Calculated properties

Formula, System, Theory, Remark, Result
amorphous InGaZnO4 with 6.9 OH per nm², "Si atom (in Cl2HOSi; bonded to O and 2 Cl, and to O of the surface) of the adsorbed product of the step O-SiCl3* + H2O → O-SiCl2(OH)* + HCl (earlier: SiCl4 binds at O-H and loses Cl as HCl), coverage 0.86 per nm²", r2SCAN ΔSCF on r2SCAN+rVV10 geometries, "its lab check passed, but had no case like this; one small patch, and a learned potential made the glass; the surface is metastable, as it has a lower form; the product may have lower forms", "Si 2p3/2 BE (vs. E_vac of the adsorbate-free surface, one-point calibration to experiment) 107.58 eV"
"bare (010) surface of NiSi (space group Pnma, b < a and b < c)", "surface Si atom (bonded to 4 Ni and Si, and to O of the adsorbate; level with the adsorbate-free surface's top heavy atom) beside intact adsorbed SiMe3(OH), θ = 0.89 nm⁻²", r2SCAN ΔSCF on r2SCAN+rVV10 geometries, "its lab check passed, but had no case like this; the thin slab distorts; the surface is metastable, as it has a lower form", Si 2p3/2 core-level binding energy relative to E_F (calibrated against one experimental peak) 100.07 eV; XPS chemical shift of Si 2p3/2 from the substrate component 0.51 eV; initial-state part of BE(Si 2p3/2) − BE(substrate Si 2p3/2) 0.37 eV; final-state (screening) contribution to the Si 2p3/2 binding energy shift from the substrate line 0.14 eV
"dehydrated a-SiO2 (strained, exposed Si sites, 1.4 free OH nm⁻²)", "surface Si atom (bonded to 4 O, and to O of the adsorbate; 1.5 Å below the adsorbate-free surface's top heavy atom) beside intact adsorbed SiPh(OMe)3, θ = 0.69 nm⁻²", PBEsol ΔSCF on r2SCAN+rVV10 geometries, "its lab check passed, but had no case like this; one small patch, and a learned potential made the glass; the surface is metastable, as it has a lower form; at best metastable, as a reacted form is lower", "Si 2p3/2 BE (vs. E_vac of the adsorbate-free surface, one-point calibration to experiment) 109.14 eV; XPS chemical shift of Si 2p3/2 from the substrate component 0.57 eV"
bare 4H-SiC(11-20), "surface Si atom (bonded to 3 C, and to O of the adsorbate; level with the adsorbate-free surface's top heavy atom) beside intact adsorbed acetic acid, coverage 0.93 per nm²", PBEsol ΔSCF on r2SCAN+rVV10 geometries, "at best metastable, as a reacted form is lower", "Si 2p3/2 BE (vs. E_vac of the adsorbate-free surface, one-point calibration to experiment) 105.54 eV; XPS chemical shift of Si 2p3/2 from the substrate component -0.02 eV"
a-HfO2 (6.7 OH/nm²), "Si atom (in I3Si; bonded to 3 I, and to O of the surface) of reacted SiI4 (split into I3Si (on O) and I (on Hf)), θ = 0.84 nm⁻²", PBEsol ΔSCF on r2SCAN+rVV10 geometries, "its lab check passed, but had no case like this; one small patch, and a learned potential made the glass; other products may be lower", "Si 2p3/2 BE (vs. E_vac of the adsorbate-free surface, one-point calibration to experiment) 106.70 eV"
"(100)-oriented Si0.5Ge0.5 with a bare surface (tilted dimers, p(2×2) superstructure)", "surface Si atom (bonded to 3 Ge, and to N of the adsorbate; 0.4 Å below the adsorbate-free surface's top heavy atom) beside intact adsorbed HfCp(NMe2)3, θ = 0.82 nm⁻²", HSE06 ΔSCF on r2SCAN+rVV10 geometries, "its lab check passed, but had no case like this; one random arrangement of the alloy; partly dissociated, with a bond stretched by over 18%; at best metastable, as a reacted form is lower", "Si 2p3/2 BE (vs. E_vac of the adsorbate-free surface, one-point calibration to experiment) 104.64 eV; XPS chemical shift of Si 2p3/2 from the substrate component 0.41 eV"
pristine C54 TiSi2(001), "surface Si atom (bonded to 2 Si and 4 Ti, and to Si of the adsorbate; 0.1 Å above the adsorbate-free surface's top heavy atom; one of 2 alike) beside reacted SiH3Cl (split into SiH3 (on Si and Ti) and Cl (on Ti)), θ = 0.64 nm⁻²", PBEsol ΔSCF on r2SCAN+rVV10 geometries, "its lab check passed, but had no case like this; the thin slab distorts; the surface is metastable, as it has a lower form; other products may be lower", Si 2p3/2 core-level binding energy relative to E_F (calibrated against one experimental peak) 99.34 eV; XPS chemical shift of Si 2p3/2 from the substrate component 0.18 eV
a-Al2O3 (7.2 OH/nm²), "Si atom (bonded to 3 O and C) of intact adsorbed (3-aminopropyl)triethoxysilane, θ = 0.45 nm⁻²", r2SCAN ΔSCF on r2SCAN+rVV10 geometries, "its lab check passed, but had no case like this; one small patch, and a learned potential made the glass; the surface is metastable, as it has a lower form", "Si 2p3/2 BE (vs. E_vac of the adsorbate-free surface, one-point calibration to experiment) 107.14 eV"